Formula  Symmetry  System  Functional  Density of states within about 0.4 eV of the Fermi level [states/eV per atom]
La2Zn4InGa3  P-4m2  neutral Zn interstitial, 30-atom cell  HSE  0.213